First-principles data

the reactant complex of the gas-phase reaction HfCpCl3 + SiH3OH → Hf(OSiH3)Cl3 + CpH, singlet; second reactant: a molecular model of a lone silanol, in its smallest model; surface modeled: silica | ωB97X-D3(BJ) | r(H–C) for the bond made in the reaction 3.38 Å | bond order (Mayer) of the H–C bond formed on going from reactants to products 0.00